DFT results

[r2SCAN] rubidium protactinium oxide Rb2PaO4 (space group I4/mmm): saturation magnetisation μ_0M_s = 0.085 T, Fermi-level spin polarization = -94 %
[r2SCAN] NiV2S4 (space group Fd-3m): V/N = 17 Å3/atom
[r2SCAN] copper magnesium indium sulfide CuMg2InS4 (space group I-42m): calculated band gap = 1.5 eV
[r2SCAN] manganese copper tin germanide Mn2CuSnGe (space group Pmma): V/N = 16 Å3/atom